Computed values

Calculations on V on As's site in Ge2As2Se5 [P-3m1] with the study of a defect (r2SCAN+rVV10, against HSE06's band edges) yield a ΔE_f of the defect at midgap under optimal growth conditions for its formation of -0.16 eV and a defect formation energy at mid-gap on the lowest-energy site under the most favorable growth conditions of -0.16 eV.